First-principles data

ZnInGaO4 (space group R3m, No. 160), Na substitutional on In, ordered model, neutral, 1e20 defects/cm³, averaged over directions by HSE06 (partly with r²SCAN force constants) + T-matrix and Boltzmann transport (remark: the same calculation in r2SCAN missed its lab check; the real, disordered material conducts heat much less well) → lattice thermal conductivity at 300 K with a boundary scattering length of 20 nm 4.63 W/(m K), lattice thermal conductivity at 300 K with a boundary scattering length of 100 nm 7.30 W/(m K), lattice thermal conductivity at 300 K with a boundary scattering length of 1000 nm 11.5 W/(m K)
sphalerite ZnTe, In substitutional on Zn, charge +1, no free-carrier scattering, 1e20 defects/cm³ by HSE06 (partly with r²SCAN force constants) + T-matrix and Boltzmann transport (remark: the same calculation in r2SCAN missed its lab check on dopants that give free carriers; the defect's scattering is probably a little low; the change in the bonds probably reaches beyond the atoms calculated) → lattice thermal conductivity at 300 K with a boundary scattering length of 20 nm 2.74 W/(m K), lattice thermal conductivity at 300 K with a boundary scattering length of 100 nm 5.76 W/(m K), lattice thermal conductivity at 300 K with a boundary scattering length of 1000 nm 11.3 W/(m K)
rutile SnO2 (space group P42/mnm), interstitial Fe, charge +2, 4 unpaired electrons, no free-carrier scattering, 1e20 defects/cm³ by r²SCAN + T-matrix and Boltzmann transport (remark: this method missed its lab check on dopants that give free carriers; the defect's scattering is probably a little low; leaves out scattering by the defect's spin or reorientation) → κ_L (⊥ c, 300 K) 25.9 W/(m K), c-axis lattice thermal conductivity κ_L at 300 K 41.1 W/(m K)
beta-Si3N4 (space group P63/m, No. 176), vanadium substitutional on Si, charge +1, no free-carrier scattering, averaged over directions by PBEsol (partly with r²SCAN force constants) + T-matrix and Boltzmann transport (remark: the same calculation in r2SCAN missed its lab check on dopants that give free carriers; the defect's scattering is probably a little low; this method makes the pure crystal's conductivity far too high) → lattice thermal conductivity (LTC) with 1 × 10^17 defects/cm^3 at T = 300 K 163 W/(m K), lattice component of the thermal conductivity at 300 K with 1 × 10¹⁸ defects per cm³ 161 W/(m K), 300 K lattice thermal conductivity at a defect density of 1E19 cm-3 150 W/(m K), lattice thermal conductivity at 300 K for a defect concentration of 1 × 10²⁰ cm⁻³ 99.3 W/(m K), phonon thermal conductivity at 300 K and a defect density of 1 × 10²¹ cm⁻³ 41.1 W/(m K)